Simulation summary

When the (110) surface of LaInPo2 [Amm2] (9.7 Å film) is calculated with vdW-DF, the valence band maximum below the vacuum level is 3.74 eV.
We ran HSE06 on V_C⁰ (site 3 of 6) in Ta3Nb2TiC6 [P1] (24-atom cell) (remark: doubtful: the average over energy may be far from the value at the Fermi level itself, and can even change the other way) and found that its density of states within about 0.4 eV of the Fermi energy is 0.258 states/eV per atom.
When KBPO4F [Cc] is calculated with GW (G0W0 from r²SCAN), the calculated largest energy gap near the Fermi level is 9.372 eV and the calculated energy gap between occupied and unoccupied states is 9.372 eV.
We ran MACE-MPA-0 (machine-learned potential) on V_Te⁰ (site 3 of 4) in NbW3Se4Te4 [P3m1] (36-atom cell, from the pure elements) (remark: doubtful: it includes the strain energy of another functional's geometry) and found that its formation energy is 1.76 eV.